Simulation summary

We ran DFT-PBE on N3 Nb1 Ta1 Zr1 in Amm2 (+1.5% uniaxial strain along [100]) and found that its theoretical band gap is 0.00 eV. When Al2 As1 Sb1 in P-4m2 (-3% uniaxial strain along [100], other dimensions held) is calculated with DFT (r2SCAN), the theoretical band gap is 0.85 eV. When Pb3Zn3TeS2Se3 in P31m is calculated with DFT-PBE, the theoretical band gap is 0.93 eV. When cubic potassium hexabromorhenate (+1% biaxial strain in the (111) plane) is calculated with optB86b-vdW (remark: not the ground state), the theoretical band gap is 0.82 eV. When N8 Nb7 Ta1 in Pmm2 (+1.5% uniaxial strain along [010]) is calculated with PW91, the theoretical band gap is 0.00 eV. We ran PBE0@PBE on Al4 As1 P2 Sb1 in Pmm2 (+3% uniaxial strain along [001], other dimensions held) and found that its theoretical band gap is 1.69 eV. We ran DFT-PBEsol on C2 Ga1 V1 in P3m1 (-1% biaxial strain in the (0001) plane) and found that its theoretical band gap is 0.00 eV. We ran DFT (LDA) on Al3 As7 Ga4 in Cm (+2.4% biaxial strain in the (100) plane) and found that its theoretical band gap is 0.59 eV.